Computed values

LDA gives PbB2O3F2 [P31m] a V/N of 10 Å³ per atom.

BEEF-vdW gives tetragonal yttrium lutetium cobalt carbide (Y₃LuCo₄C₄) [I-42m, no. 121] an enthalpy of formation of -0.3 eV per atom.

rVV10 gives triclinic SbBr₃ [P-1, no. 2] (under 3 GPa) a calculated minimum vertical band gap of 1.904 eV.

AM05 gives MoPt2Co [P4/mmm] a net spin moment of 0.6 μ_B/atom.

r2SCAN gives trigonal calcium cadmium oxide (Ca₂CdO₃) [P-3m1, no. 164] a V/N of 14 Å³ per atom.

PET-OMat-S (machine-learned potential) predicts that tetragonal Li₂Be₂PBi [P4mm, no. 99] has a V/N of 16 Å³ per atom.

PET-MAD-S 1.6 (machine-learned potential) predicts that rhombohedral barium magnesium germanide (Ba₂Mg₃Ge) [R-3m, no. 166] has a V/N of 30 Å³ per atom.

r2SCAN predicts that PbSnSSe [Cm] has a lowest Γ-point phonon frequency excluding acoustic modes (imaginary reported as negative) of 36.33 cm⁻¹.

PET-MAD-S 1.6 (machine-learned potential) predicts that Cs2CaMgP2 [P-4m2] has an elastic constant C44 of 13.36 GPa, a Poisson's ratio (Hill) of 0.217, a longitudinal sound velocity v_l (polycrystalline) of 3.689 km s⁻¹, a polycrystalline shear wave velocity of 2.217 km s⁻¹ and a θ_D from elastic constants of 230.3 K.

vdW-DF2 gives tetragonal rubidium magnesium antimonide (RbMg₄Sb₃) [P4/mmm, no. 123] (under 4 GPa) a V/N of 29 Å³ per atom.

PET-MAD-S 1.6 (machine-learned potential) predicts that orthorhombic CaHP [Pnma, no. 62] has a lowest Γ-point phonon frequency excluding acoustic modes (imaginary reported as negative) of 107.9 cm⁻¹.

HSE06 gives monoclinic lead tin iodide (Pb₂SnI₆) [C2/m, no. 12] a calculated minimum vertical band gap of 2.641 eV.

r2SCAN predicts that YTlSSe [P-6m2] has a static dielectric constant κ of 22.

HSE06+D3(BJ) gives monoclinic Cd₄SbAs₃Br₄ [Cm, no. 8] (remark: doubtful: it relaxed to a cell whose proportions differ from the given one's by over 8%) a direction-averaged hole mass m_h (harmonic mean) of 0.913 m_0.

HSE06+D3(BJ) gives La2SeO5 [Aem2] a V/N of 16 Å³ per atom.

r2SCAN+SOC predicts that tetragonal Mo-Pd-Zn compound MoPdZn₂ [P4/mmm, no. 123] has a V/N of 14 Å³ per atom.